Computed values

thermal ALD of Ni2Al3 on Al-terminated Ni2Al3(10-11) using Ni(CH2CHCH2)Cp, Al(CH3)2Cl and H2 dosed in that order, doses: 10 Pa for 2 s then 100 Pa for 10 s then 100 Pa for 10 s, with 5 s purges | a mean-field microkinetic model on rev-vdW-DF2 (worse than guessing on published processes) (remark: this model missed its lab check; growth from the precursor alone may be false; the model has no sink for the precursor's carbon, so any that stays limits growth; the cycles deposit an excess of the co-reactant's metal, with solid C favoured; the co-reactant alone keeps depositing its own metal) | net Al GPC at 400 °C 8.9 atoms/nm² | net Ni GPC at 400 °C 0.00 atoms/nm²